Computed values

Ba2Ag3Zn4Sn (P-4m2) | r2SCAN | A<sub>U</sub> 0.83
orthorhombic AuLaBaS<sub>3</sub> (Cmcm) | r2SCAN with spin–orbit coupling | S<sub>undoped</sub>(900 K) -490 μV/K
double perovskite YBa<sub>2</sub>SbO<sub>6</sub> (Fm-3m), Y antisite on the Ba site, in the growth that favours it most | r2SCAN with HSE06 band edges (remark: further charges may be stable) | formation energy (E<sub>F</sub> = E<sub>g</sub>/2) 1.86 eV
orthorhombic Al<sub>6</sub>NbTi<sub>5</sub> (Immm) | r2SCAN | paramagnetic Curie–Weiss temperature -12 K